Simulation summary

Within r2SCAN+rVV10, AgClS3Sb2 [P2_1/m] is found to have a calculated smallest direct gap of 1.41 eV.

GaH6NO6P2 [P6_3] was studied in HSE06, where its calculated smallest direct gap equals 6.59 eV.

Within HSE06, LiSi5 [P-3m1] is found to have a calculated smallest direct gap of 1.83 eV.

Within HSE06, Br6Rb2Th [P2_1/c] is found to have a calculated smallest direct gap of 5.56 eV.